Simulation summary

We ran r2SCAN on HSE06 geometries on the complex formed by O at the C position and B at the C position in 4H-SiC (space group P6₃mc, #186) (4H polytype, charge 0, spin 1/2, on the hexagonal site of C and the quasi-cubic site of C, about Cs symmetry, nucleus: C with 4 Si at 1.87 to 1.89 Å, 4.62 Å from the atom with the most spin) (remark: in a test radical the isotropic part was over 25% off the all-electron value) and found that its isotropic ¹³C hyperfine coupling constant is 17.9 MHz and its ¹³C anisotropic hyperfine parameter b (A∥ = a + 2b) is 1.76 MHz.